Simulation summary

Formula	Space group	System	Functional	Remark	Result
indium gallium oxide (amorphous, 1 In per 2 Ga)	-	melt-quench model no. 7, without defects	r2SCAN ΔSCF	such values missed their lab check; a learned potential made the glass	change in the average core-level separation E_b(O 1s) − E_b(In 3d) compared with the In2O3 crystal 0.31 eV; shift in the mean binding-energy separation (O 1s minus Ga 2p) with respect to crystalline β-Ga2O3 -0.15 eV
O2Si	P3121, #152	cleavage along the (11-20) plane, α-quartz, corrugated cleavage surfaces interlocking by 1.05 Å, both O-terminated	r2SCAN	-	cohesive stress at a rigid separation of 1.05 Å 42.6 GPa; cohesive stress at a rigid separation of 1.4 Å 29.2 GPa; cohesive stress at a rigid separation of 1.9 Å 12.7 GPa; cohesive stress at a rigid separation of 2.6 Å 2.72 GPa; cohesive stress at a rigid separation of 3.6 Å 0.47 GPa
monoclinic O2Zr	P21/c, #14	F incorporated on the O sublattice (FO), O site in a shell of 3 Zr, mean radius 2.09 Å, charge states +1 and 0 with net moments of 0 μB and 1 μB respectively	HISS	the host also self-traps holes; such values missed their lab check	vertical emission energy for radiative hole capture at charge state 0 4.86 eV
cluster of 4 Nb atoms on the clean Ti termination of TiN(111)	-	most stable configuration found, no reaction with the surface	PBEsol	the same calculation in r2SCAN+rVV10 missed its lab check; includes a change of the slab's own moment; the slab's magnetism may be an artefact	island binding energy per atom with respect to well-separated adatoms (> 0 if bound) 1.02 eV; energy to remove one atom from the cluster as an isolated adatom 1.49 eV; ΔE per atom relative to bulk metal 0.78 eV; dissociation energy into adsorbed 2-atom and 2-atom clusters 0.88 eV
amorphous In-Ga-Zn-O (In:Ga:Zn = 1:3:6)	-	Zn atom (bonded to 4 O; 3.70 Å from the defect) at interstitial H (charge +1; as a hydroxyl; nearest metals Zn at 2.5 Å, Zn at 2.5 Å, Zn at 2.6 Å, Ga at 3.1 Å and In at 3.6 Å)	HSE06 on r2SCAN geometries	such values missed their lab check; a learned potential made the glass; includes a lasting rearrangement of the glass	⁶⁷Zn C_Q 29.3 MHz
F on O's site in amorphous Ga-Zn oxide (Ga:Zn = 1:1)	-	mean over sites	HSE06	a learned potential made the glass; not checked against measurements	energy of reaction of ½F2 with the oxygen vacancy of charge 0 to give a filled site of charge +1 (Fermi level at the bottom of the conduction band, negative if energetically favourable) -3.83 eV; energy of reaction of ½F2 with the oxygen vacancy of charge +2 to give a filled site of charge +1 (Fermi level at the bottom of the conduction band, negative if energetically favourable) -5.10 eV
solution equilibrium [Ce(H2O)8]^3+ + C6H15NO3 <=> [Ce(C6H15NO3)(H2O)5]^3+ + 3 H2O with water as the solvent	-	ligand, in any protonation state: triethanolamine	r2SCAN-D4/SMD//B3LYP-D4 with no outer waters	the same calculation in ωB97M-V/SMD missed its lab check; the method's mean absolute error on like measurements is 10.1 log units; Ce's f orbital was held fixed, which can move it by several kJ/mol	common logarithm of the equilibrium binding constant at 25 °C 6.0
AlSc	Pm-3m, #221	Ge incorporated on the Sc sublattice (GeSc)	r2SCAN	not checked against measurements	defect formation energy of dissolved Ge, chemical potentials fixed by bulk Ge and bulk Sc 1.57 eV
4H-CSi	-	complex of vanadium incorporated on the Si sublattice and B incorporated on the Si sublattice, 4H polytype, charge -1, spin 1/2, on the hexagonal site of Si and the quasi-cubic site of Si, about C1 symmetry, nucleus: B with 4 C at 1.73 to 1.79 Å, part of the defect, 3.0 Å from the atom with the most spin	HSE06	in a test radical the isotropic part was over 25% off the all-electron value	isotropic component of the boron-11 hyperfine interaction 19.2 MHz; ¹¹B anisotropic hyperfine constant b (A∥ = a + 2b) 1.71 MHz
Si0.5Ge0.5(100)-(2×1):H surface (one H per dimer atom)	-	reaction Si-H* + AlCl3 → Si-AlCl2* + HCl (ligand exchange on a hydrogen-ended surface), 1.22 nm² surface cell	transition-state theory on rev-vdW-DF2//r2SCAN+rVV10	not checked against measurements; one random arrangement of the alloy; the products lie above the transition state	log₁₀ of the first-order rate constant for reaction from the adsorbed state, in s⁻¹, at 300 °C 1.6; log₁₀ of the first-order rate constant for reaction from the adsorbed state, in s⁻¹, at 400 °C 3.3
amorphous phase of SnO2	-	reaction Sn-O + H2O → Sn-OH + H-O of one molecule with one Sn-O bond, lowest of all such bonds tested	rev-vdW-DF2 on r2SCAN+rVV10 geometries	the same calculation in r2SCAN+rVV10 missed its lab check on reaction energies; a learned potential made the glass; the search is unsure in glasses with a metal; the attacked bond doesn't fully break	ΔE_rxn (vs. free molecule + empty glass, negative = favourable) -1.15 eV
polar Pca2₁ Hf0.5Zr0.5O2 containing Sr on 3.12% of cation sites together with compensating O-site vacancies on 1.56% of O sites	-	polar-phase (111) in-plane lattice, ε_∥ = +3%, this phase in its lowest-energy epitaxial orientation, single quasirandom Zr16Hf15SrO63 supercell	HSE06 on r2SCAN+rVV10 geometries	not checked against measurements	film energy relative to the polar orthorhombic phase (Pca2_1) film 0.0 meV per formula unit
the gas-phase abstraction Ni(dmap)2 + CH3 → Ni(CH3N(CH3)CH2CH(CH2)O)(dmap) + CH4	-	dmap: 1-dimethylamino-2-propoxide	ωB97X-D3(BJ)	-	R_C–H (reacting bond in reactant 1) 1.10 Å; Mayer bond order of the reacting C-H bond in the first reactant 0.96; Hirshfeld partial charge on the Ni atom of the first reactant 0.17 e; net atomic charge on the first reactant's reaction-site C from Hirshfeld population analysis -0.13 e
wurtzite GaN with Ca on 4.17% of the cation sites and Ge on 4.17% of the cation sites	-	stress-free, one quasi-random Ga44Ca2Ge2N48 cell, single domain	HSE06	not checked against measurements	piezoelectric coefficient e33 0.80 C/m²; piezoelectric coefficient e31 -0.41 C/m²; piezoelectric coefficient e15 -0.30 C/m²; substrate-clamped piezoelectric coefficient (e31,f) -0.63 C/m²
LiF (100)	-	ligand transfer F* + SiI4 → I* + SiFI3, which hands I to a top Li atom (originally bonded to 5 F), 1.18 nm² surface cell	ωB97M-V//r2SCAN+rVV10	r2SCAN+rVV10 missed its lab check on barriers; the product has a lower form	overall activation energy with desorption included, taken as the largest climb from any state to a later one 1.63 eV
Mo	Im-3m, #229	ordered alloy formed by replacing 1 out of every 16 Mo atoms with Pt, uncharged Mo15Pt ordered cell, symmetry Pm-3m, pulled along [100] under uniaxial stress	r2SCAN	-	relative change in volume ΔV/V_0 under 1% tensile strain 0.4 %; relative change in volume ΔV/V_0 under 2.5% tensile strain 1.0 %; relative change in volume ΔV/V_0 under 5% tensile strain 2.0 %; relative change in volume ΔV/V_0 under 7.5% tensile strain 2.9 %; relative change in volume ΔV/V_0 under 10% tensile strain 3.6 %; relative change in volume ΔV/V_0 under 11.2% tensile strain 3.8 %
Pb_Ga defect in a free-standing GaS monolayer	-	-	HSE06	-	favoured charge state q for E_F in the middle of the gap 1 e; upper end of the range of stable charges 1 e; most negative thermodynamically stable charge -1 e
cubic BN	-	Mg–C complex (MgB–CB), charge +1, spin 1/2, about Cs symmetry, nucleus: N with 4 B at 1.56 to 1.57 Å, 2.33 Å from the atom with the most spin, mean of 2 alike	PBEsol on HSE06 geometries	-	isotropic ¹⁴N hfcc 2.76 MHz; dipolar hyperfine coupling T of ¹⁴N (A∥ = A_iso + 2T) 3.25 MHz; ¹⁴N nuclear quadrupole coupling constant 0.35 MHz; Voronoi atomic spin population ρ 0.051 electrons
the reaction Hf(NH)F* + H* → Hf(NH)* + HF* on Hf/N-terminated HfN(100)	-	-	optB88-vdW//rev-vdW-DF2	the same calculation in rev-vdW-DF2 missed its lab check; freeing the products takes more than this barrier; the path's real top is probably higher; a lower minimum lies just before the saddle; only an estimate, as no saddle converged; a reactant or product has no intact minimum	energy barrier measured from the isolated adsorbed reactants 3.12 eV
a-InGaZnO4 (cooling rate 3 K/ps)	-	Ga atom (neighbours O at 1.83, 1.86, 1.88 and 1.91 Å; nearest metal Ga at 2.84 Å; 2.13 Å from the defect) at an O vacancy (charge +2; the missing O was bonded to 1 Ga and 2 Zn; nearest metals Zn at 2.1 Å, Ga at 2.1 Å, Zn at 2.9 Å, In at 2.9 Å and Ga at 3.1 Å)	r2SCAN	not checked against measurements; a learned potential made the glass; includes a lasting rearrangement of the glass; without the cell's charged background, about 0.2 eV higher per unit of positive charge; with the core hole its sign may differ	initial-state chemical shift of the Ga 1s binding energy from its mean in the defect-free film 0.54 eV; Ga 1s binding energy shift without final-state effects, relative to the same atom in the absence of the defect 0.56 eV
OsSi	Pm-3m	free-standing 1.15 nm diameter [100] nanowire, 24 atoms per repeat, as Os12Si12, 300 K, current along the wire	PBEsol on rescaled r2SCAN geometries	not checked against measurements; run without spin, though it may be magnetic	ballistic Landauer conductance 11.7 G₀; ballistic conductance per unit cross-sectional area 0.876 ×10¹⁵ S/m²; area-normalized ballistic conductance relative to bulk 1.97; bulk-normalized conductivity (CRTA, same τ as bulk) 0.950
NZr	Fm-3m, #225	random substitution of nitrogen by fluorine, concentration 24% on the nitrogen sublattice, 12.0 per 100 sites overall	PBEsol	many defects may have changed form on relaxing	density of states at the Fermi level 0.37 states/(eV atom)
the reactant complex of the gas-phase abstraction Ni(dmap)2 + CH3 → Ni(CH3N(CH3)CH2CH(CH2)O)(dmap) + CH4	-	doublet; dmap: 1-dimethylamino-2-propoxide	PBE0-D3(BJ)//ωB97X-D3(BJ)	not checked against measurements	enthalpy relative to the separated reactants at 298 K -10.5 kJ/mol
gas-phase oxidative addition of NH3 at Rh(hfac)(CO)2 to form RhH(hfac)(NH2)(CO)2	-	hfac: hexafluoroacetylacetonate	transition-state theory with Eckart tunneling on PBE0-D3(BJ)//ωB97X-D3(BJ)	the same calculation in ωB97M-V missed its lab check on rates; may be far slower at low pressure	log₁₀ of the rate coefficient in cm³ molecule⁻¹ s⁻¹ at 100 °C in the high-pressure limit -36.2; log₁₀ of the rate coefficient in cm³ molecule⁻¹ s⁻¹ at 200 °C in the high-pressure limit -31.4; log₁₀ of the rate coefficient in cm³ molecule⁻¹ s⁻¹ at 300 °C in the high-pressure limit -28.2; log₁₀ of the rate coefficient in cm³ molecule⁻¹ s⁻¹ at 400 °C in the high-pressure limit -25.9